Simulation summary

crystal & symmetry & theory & result \\
\hline
CuNiF6 & P-1 & DFT-HSE06 & computed band gap 1.89 eV \\
rhombohedral SrB2S4 & R-3, no. 148 & the RPA on formation and cohesion (on PBEsol's orbitals) & cohesive energy by the RPA 4.41 eV per atom; formation energy by the RPA -1.10 eV per atom \\